Calculated properties

crystal	system	method	remark	solution energy (taking up monoclinic TaON and giving off monoclinic HfO2) [eV per Ta]
freestanding Hf0.5Zr0.5O2 membrane with (001) faces and 6 cation layers, derived from the monoclinic P21/c polymorph	Hf and Zr in alternate planes, 2×1 cell, bare, doped with 1 Ta for Hf and 1 N for O per 53 Å² cell, dopants in the middle layers	PBEsol on r2SCAN+rVV10 geometries	not checked against measurements	0.505